Simulation summary

* α-cristobalite SiO2(101) slab with 4.9 single Si–OH groups per square nanometer of surface, reaction O-SiH2(NEt2)* + H2O2 → O-SiH2(OOH)* + HNEt2 (co-reactant's ligand exchange; following O-H* + SiH2(NEt2)2 → O-SiH2(NEt2)* + HNEt2; the grafted Si is bonded to one O of the surface), 1.63 nm² cell: RPBE//r2SCAN+rVV10 (remark: r2SCAN+rVV10 missed its lab check on barriers; other bonds change too) activation barrier (from the adsorbed state) 0.80 eV, transition-state energy (relative to the separated reactants) 0.50 eV, reverse barrier (from the adsorbed products) 1.15 eV, overall barrier (largest rise from any state to a later one, desorption included) 0.80 eV